At the DFT (PBEsol) level, tetragonal SrPdIrGe<sub>2</sub> (#119) shows a B<sub>0</sub> of 89 GPa. According to EV93, AlGaNb2O8 (Cm) has an average electronic part of the relative permittivity of 4.214 and a n<sub>∞</sub> (orientational average) of 2.053. According to r²SCAN+D3(BJ)-ATM+SOC, rhombohedral In<sub>4</sub>Al<sub>3</sub>P<sub>7</sub> (#160) has a formation enthalpy of -0.5 eV/atom. According to PET-OMat-S (machine-learned potential), ZrSi2 (Cmcm) (-1% biaxial strain in the (001) plane) has a ΔE vs. the undeformed cell of 2.010 meV/atom and a mean biaxial stress (tension positive) of -1.974 GPa. At the BLYP level, trigonal TiZr<sub>2</sub>MoN<sub>4</sub> (#156) shows a density of electronic states g(E) within roughly 0.2 eV on either side of the Fermi level of 0.684 states/eV per atom and a max. atomic spin moment m<sub>s</sub> of 0.000 μ_B. At the DFT (LDA) level, monoclinic PtZr<sub>2</sub>S<sub>3</sub>Te<sub>3</sub> (#8) shows a density of electronic states g(E) within roughly 0.2 eV on either side of the Fermi level of 0.198 states/eV per atom. At the SCAN+rVV10 level, hexagonal MoNiRu (#187) shows an atomic volume of 13 Å^3/atom. According to SevenNet-0 (machine-learned potential), Hf3Ge3N8 (R-3m) (+1.5% biaxial strain in the (11-20) plane) has an atomic volume of 12 Å^3/atom. At the DFT (r2SCAN) level, Cu4TiSe4 (I-42m) shows a frequency of the lowest Γ-point optical mode (negative values denote imaginary frequencies) of 68.32 cm^-1 and a κ<sub>L</sub> perpendicular to c at room temperature of 3.442 W m-1 K-1. According to HSE12, rhombohedral CdHgSeTe (#160) (+2% biaxial strain in the (0001) plane) has an atomic volume of 33 Å^3/atom. At the DFT (r2SCAN) level, BaLaN4 (C2) shows a formation enthalpy of -0.8 eV/atom. At the hybrid DFT (HSE06) level, rhombohedral BaIrNiCu (#160) (-0.8% biaxial strain in the (0001) plane) shows an atomic volume of 21 Å^3/atom.